Simulation summary

O₁₈Sr₁₁Ta₃ (P321) by r2SCAN meta-GGA => cell volume per atom 15.5 Å^3/atom
AgLi₅O₄ (Fddd) by r2SCAN meta-GGA => formation energy from the elements -1.60 eV atom⁻¹
Br₂Cl₄K₂PbSn (P2₁/c) by G0W0@r2SCAN (with r2SCAN's spin-orbit coupling added) => calculated smallest direct gap from G0W0 with spin-orbit coupling 2.60 eV, smallest vertical gap minus band gap by single-shot GW including spin-orbit effects 0.00 eV
O₆Si₂W (C2/c), neutral oxygen vacancy (V_O) by r2SCAN+U => total magnetic moment change ΔM upon vacancy formation 0.00 Bohr magnetons
ZnSe2O5 (Pbcn), temperature: 300, carriers: holes, doping: 19 by phonons at Γ and the response to a field (r2SCAN+rVV10) => static dielectric constant εs (AMSET input) 11.4, ħω_po 45 meV
MgO₃Pb (R3c) by r2SCAN meta-GGA => B0 135 GPa
Cd₃Li₂S₄ (P4₂/nmc) by r2SCAN+rVV10 => cell volume per atom 21.8 Å^3/atom
As₄CdMgSn₂ (I-4) by HSEsol => calculated band gap 0.82 eV